{"compound": "K2H2S", "space_group": "C2/c", "method": "LDA", "ΔEf [eV per atom]": -0.8}
{"compound": "Sn2PbTe3", "space_group": "P6_322", "method": "LAK", "ΔEf [eV per atom]": -0.2}
{"compound": "CoAg5", "space_group": "P4/mmm", "method": "LDA", "remark": "doubtful: it includes the strain energy of another functional's geometry", "ΔEf [eV per atom]": 0.2}
{"compound": "Tl2In3Br3I2", "space_group": "C2/m", "method": "PET-OMAD-S (machine-learned potential)", "ΔEf [eV per atom]": -0.7}
{"compound": "Sc2RuPd", "space_group": "P4/mmm", "method": "BEEF-vdW", "ΔEf [eV per atom]": -0.8}
{"compound": "TiNiIn", "space_group": "P6_3/mmc", "method": "GGA-PBEsol", "ΔEf [eV per atom]": -0.3}
{"compound": "Na3Ta2NbO9", "space_group": "Cmmm", "method": "r²SCAN", "ΔEf [eV per atom]": -2.8}
{"compound": "WCu4", "space_group": "R-3m", "method": "GGA-PBEsol", "ΔEf [eV per atom]": 0.2}
{"compound": "TiPtTe4", "space_group": "P-3m1", "method": "GGA-PBEsol", "remark": "doubtful: it includes the strain energy of another functional's geometry", "ΔEf [eV per atom]": -0.5}
{"compound": "HfTiNi2W2", "space_group": "Imm2", "method": "SCAN", "remark": "doubtful: it includes the strain energy of another functional's geometry", "ΔEf [eV per atom]": -0.1}
{"compound": "GaTaO4", "space_group": "C2/m", "method": "LDA", "remark": "doubtful: it includes the strain energy of another functional's geometry", "ΔEf [eV per atom]": -2.8}
{"compound": "Al6BAs7", "space_group": "R3m", "method": "PET-MAD-S 1.6 (machine-learned potential)", "ΔEf [eV per atom]": -0.4}
{"compound": "Ga3Al5As4Bi4", "space_group": "R3m", "method": "PET-OMAD-S (machine-learned potential)", "ΔEf [eV per atom]": -0.1}
{"compound": "ordered InTe0.5Se0.5", "space_group": "P-6m2", "method": "LDA", "ΔEf [eV per atom]": -0.4}
{"compound": "Cu2InAlO4", "space_group": "C2/m", "method": "r²SCAN", "ΔEf [eV per atom]": -1.8}
{"compound": "RhPtNi2Cu4", "space_group": "Fmm2", "method": "r²SCAN-L", "remark": "doubtful: it includes the strain energy of another functional's geometry", "ΔEf [eV per atom]": 0.0}